{"compound": "Cs2Se3S2", "space_group": "Cm", "method": "G0W0@r²SCAN (with r²SCAN's spin-orbit coupling added)", "theoretical minimum direct band gap (G0W0+SOC) [eV]": 2.27, "theoretical ΔE_g (direct minus fundamental, SOC-corrected G0W0) [eV]": 0.00}
{"compound": "Pb2OSe", "space_group": "No. 129", "method": "r²SCAN+rVV10", "theoretical bandgap energy [eV]": 1.04}
{"compound": "Chevrel phase InMo6Se8", "space_group": "No. 148", "method": "r²SCAN, from the Fermi surface", "average Drude plasma frequency [eV]": 1.40}
{"compound": "Li2CuAs", "space_group": "No. 216", "method": "HSE06", "theoretical minimum direct band gap [eV]": 1.51}
{"compound": "KBiTi2O6", "space_group": "No. 12", "method": "HSE06", "magnetic moment [μ_B/atom]": 0.00}
{"compound": "SbTeI", "space_group": "No. 12", "method": "an independent-particle absorption spectrum (r²SCAN+rVV10, shifted to HSE06's gap)", "theoretical maximum solar cell efficiency for a film 100 nm thick [%]": 15.0, "birefringence Δn at 589 nm": 1.542, "refractive index at a wavelength of 589 nm": 4.48, "theoretical energy of the absorption threshold above the fundamental gap [eV]": 0.47}
{"compound": "Ba3Sc2WO9", "space_group": "No. 164", "method": "HSE06", "mean atomic volume [Å^3/atom]": 13.9}
{"compound": "RuIrBeB2", "space_group": "No. 107", "method": "r²SCAN+rVV10", "ΔH_f [eV/atom]": -0.37}